First-principles data

GGA-PBEsol predicts that Ag3 Co1 Ni4 (space group Cmm2) (in the unit cell of CoNi4Cu3) has a density of states within about 0.2 eV of the Fermi level of 1.066 states/eV per atom, a spin polarisation near the Fermi level of -66.54 % and a largest spin moment on one atom of 1.544 μB. r2SCAN+rVV10 gives Mo2AlC MAX phase a density of states within about 0.2 eV of the Fermi level of 0.443 states/eV per atom. LAK predicts that Au2 Cu3 Pd3 (space group Cmmm) ((001) biaxial strain, ε = +1%) has a density of states within about 0.2 eV of the Fermi level of 0.369 states/eV per atom. OFR2 gives ordered In0.5Ga1.5NAs (space group Cm) (at 3 GPa) a density of states within about 0.2 eV of the Fermi level of 0.074 states/eV per atom.